DFT results

With learned potential, on a structure that it relaxed and DFT didn't, we obtain for the (221) surface of Ag₅Pd₃ (No. 65) a ΔE_S* (MLFF energy and relaxation, not DFT-relaxed) of -1.07 eV.